Computed values

barium diazenide (BaN2) [I4/mmm] by r2SCAN meta-GGA → absorptive part of the interband relative permittivity at 0.5 eV 0.03, absorptive part of the interband relative permittivity at 0.75 eV 2.6, absorptive part of the interband relative permittivity at 1 eV 7.6, absorptive part of the interband relative permittivity at 1.25 eV 30, absorptive part of the interband relative permittivity at 1.5 eV 29, absorptive part of the interband relative permittivity at 2 eV 7.3
AgNi2AuO4 [P-6m2] by r2SCAN+U → absorptive part of the interband relative permittivity at 0.5 eV 34, absorptive part of the interband relative permittivity at 0.75 eV 7.4, absorptive part of the interband relative permittivity at 1 eV 3.2, absorptive part of the interband relative permittivity at 1.25 eV 5.3, absorptive part of the interband relative permittivity at 1.5 eV 3.5, absorptive part of the interband relative permittivity at 2 eV 4.6